{"compound": "intermediate in the gas-phase ligand-exchange reaction Ta(CH3)3Cl2 + BH3 → TaH(CH3)2Cl2 + BH2CH3", "system": "on the singlet surface, new bonds made with the old ones still present", "method": "ωB97X-D3(BJ)", "distance between the Ta and C atoms whose bond is broken in the reaction [Å]": 2.38, "Mayer bond index of the Ta-C bond that the reaction cleaves": 0.38, "distance between the B and H atoms whose bond is broken in the reaction [Å]": 1.28, "Mayer bond index of the B-H bond that the reaction cleaves": 0.49, "Ta–H distance (bond formed in the reaction) [Å]": 1.92, "Mayer bond order (MBO) of the Ta–H bond created during the reaction": 0.43}
{"compound": "gaseous Ta(iBu)Cl4", "method": "PBE0-D3(BJ)", "Ta-C bond distance, center to ligand [Å]": 2.133, "smallest Ta-Cl interatomic distance, central atom to ligand [Å]": 2.270, "max. Ta-Cl bond length (central atom to ligand) [Å]": 2.318, "intrinsic atomic orbital charge on the central Ta [e]": 1.35, "QTAIM charge on the central Ta [e]": 2.52}
{"compound": "gaseous TaMeCl2⁺", "system": "doublet, cation of: dichloro(methyl)tantalum", "method": "ωB97X-D3(BJ)", "Ta–C interatomic distance [Å]": 2.055, "Ta–Cl distance (center to ligand) [Å]": 2.209, "angle C-Ta-Cl [deg]": 114, "Cl–Ta–Cl interatomic angle [deg]": 122}
{"compound": "gaseous Ta(iPr)F4⁻", "system": "doublet, anion of: tetrafluoro(isopropyl)tantalum", "method": "ωB97X-D3(BJ)", "Ta–C distance (center to ligand) [Å]": 2.192, "shortest center-to-ligand Ta-F distance [Å]": 1.947, "longest centre–ligand distance r_max(Ta–F) [Å]": 1.958, "smallest carbon–tantalum–fluorine angle [deg]": 86, "maximum C-Ta-F angle [deg]": 114, "F-Ta-F bond angle (min.) [deg]": 84}
{"compound": "Cu", "space_group": "Fm-3m", "system": "substitutional-interstitial Ta-C pair (Ta on the Cu site), supercell, N_sites = 108", "method": "r2SCAN", "d(Ta–C) in the lowest-energy structure found [Å]": 1.98}
{"compound": "gaseous Ta(nPr)F4", "method": "PBE0-D3(BJ)", "Ta-C bond distance, center to ligand [Å]": 2.124, "smallest Ta-F interatomic distance, central atom to ligand [Å]": 1.853, "max. Ta-F bond length (central atom to ligand) [Å]": 1.878, "intrinsic atomic orbital charge on the central Ta [e]": 2.08, "QTAIM charge on the central Ta [e]": 3.01}
{"compound": "vapor-phase ligand metathesis of TaBr5 with Zn(C2H5)2 giving Ta(C2H5)Br4 and Zn(C2H5)Br", "method": "ωB97X-D3(BJ)", "length of the newly formed Ta–C bond in the first product [Å]": 2.14, "Mayer bond order of the new Ta-C bond in the first product": 1.08, "Hirshfeld charge q(Ta) in the first product [e]": 0.53, "d(Zn–Br) of the new bond in the second product [Å]": 2.24, "Mayer bond order of the second product's new zinc–bromine bond": 1.04, "Hirshfeld charge of the zinc atom in the second product [e]": 0.48}
{"compound": "gaseous Ta(CF3)Cl4⁺", "system": "doublet, cation of: tetrachloro(trifluoromethyl)tantalum", "method": "ωB97X-D3(BJ)", "Ta–C interatomic distance [Å]": 2.935, "Ta–Cl distance (center to ligand) [Å]": 2.214, "smallest carbon–tantalum–chlorine angle [deg]": 76, "maximum C-Ta-Cl angle [deg]": 180, "Cl-Ta-Cl bond angle (min.) [deg]": 104, "maximum Cl-Ta-Cl angle [deg]": 114}
{"compound": "product complex for the gas-phase ligand-exchange reaction Ta(CH3)3Cl2 + AlH3 → TaH(CH3)2Cl2 + AlH2(CH3)", "system": "S = 0", "method": "ωB97X-D3(BJ)", "distance between the Ta and C atoms whose bond is broken in the reaction [Å]": 4.20, "Mayer bond index of the Ta-C bond that the reaction cleaves": 0.00, "distance between the Al and H atoms whose bond is broken in the reaction [Å]": 2.33, "Mayer bond index of the Al-H bond that the reaction cleaves": 0.10, "Ta–H distance (bond formed in the reaction) [Å]": 1.76, "Mayer bond order (MBO) of the Ta–H bond created during the reaction": 0.87}
{"compound": "transition structure for the gas-phase insertion reaction between Ta(CH3)3Cl2 and SiH2 to give Ta(SiH2CH3)(CH3)2Cl2", "system": "singlet PES", "method": "ωB97X-D3(BJ)", "distance between the Ta and C atoms of the bond being broken [Å]": 2.20, "Mayer bond order of the breaking Ta–C bond": 0.97, "Ta-Si distance (forming bond) [Å]": 4.08, "Mayer bond order of the developing tantalum–silicon bond": 0.04, "Si-C distance (forming bond) [Å]": 2.84, "Mayer bond order of the developing silicon–carbon bond": 0.13}
{"compound": "the gas-phase ligand exchange Ta(CH3)3Cl2 + Al(CH3)3 → Ta(CH3)4Cl + Al(CH3)2Cl", "method": "ωB97X-D3(BJ)", "length of the newly formed Ta–C bond in the first product [Å]": 2.15, "Mayer bond order of the new Ta-C bond in the first product": 1.10, "Hirshfeld charge q(Ta) in the first product [e]": 0.72, "d(Al–Cl) of the new bond in the second product [Å]": 2.11, "Mayer bond order of the second product's new aluminum–chlorine bond": 1.14, "Hirshfeld charge of the aluminum atom in the second product [e]": 0.58}